CaIrZnH6 (calcium iridium zinc hydride) [F-43m] | r²SCAN | ρ: 5.82 g/cc | energy relative to the most stable decomposition products: 187 meV atom⁻¹ | atomization energy per atom: 3.01 eV atom⁻¹ | Fermi-level density of states: 0.11 per eV per atom
SrAu5 [P6/mmm] | r²SCAN | ρ: 13.92 g/cc | energy relative to the most stable decomposition products: -36 meV atom⁻¹ | atomization energy per atom: 3.64 eV atom⁻¹ | Fermi-level density of states: 0.34 per eV per atom
Li2CuBeP2 (lithium copper beryllium phosphide) [P-4m2] | r²SCAN | ρ: 3.05 g/cc | energy relative to the most stable decomposition products: 34 meV atom⁻¹ | atomization energy per atom: 3.48 eV atom⁻¹ | Fermi-level density of states: 0.17 per eV per atom
TiNbO4(OH) [Pnma] | r²SCAN | ρ: 3.57 g/cc | energy relative to the most stable decomposition products: 26 meV atom⁻¹ | atomization energy per atom: 6.14 eV atom⁻¹
SrCo2BP [I4mm] | r2SCAN+rVV10 | ρ: 5.60 g/cc | atomization energy per atom: 4.93 eV atom⁻¹ | Fermi-level density of states: 0.315 per eV per atom
Na2BaO (sodium barium oxide) [P4/nmm] | r2SCAN+rVV10 | ρ: 2.89 g/cc | atomization energy per atom: 3.18 eV atom⁻¹ | Fermi-level density of states: 0.262 per eV per atom
Nb2Ni3Ge (niobium nickel germanide) [P63/mmc] | GGA-PBEsol | ρ: 9.23 g/cc | Fermi-level density of states: 1.68 per eV per atom
BiTh2AsN2 [Amm2] | r2SCAN+rVV10 | ρ: 9.49 g/cc | atomization energy per atom: 6.17 eV atom⁻¹ | Fermi-level density of states: 0.028 per eV per atom
PdTe2 [P-3m1] | r2SCAN+rVV10 | ρ: 8.18 g/cc | atomization energy per atom: 3.50 eV atom⁻¹ | Fermi-level density of states: 0.477 per eV per atom; vs lab value: density = 8.29 g/cm³ (CdI2 type, polycrystal)
CsRb(BF4)F [P3m1] | GGA-PBEsol | ρ: 3.63 g/cc
Li4WO5 (lithium tungsten oxide) [I4] | r²SCAN | ρ: 5.48 g/cc | energy relative to the most stable decomposition products: 30 meV atom⁻¹ | atomization energy per atom: 5.21 eV atom⁻¹
GeClF [P212121] | r2SCAN+rVV10 | ρ: 3.39 g/cc | energy relative to the most stable decomposition products: 14 meV atom⁻¹ | atomization energy per atom: 3.67 eV atom⁻¹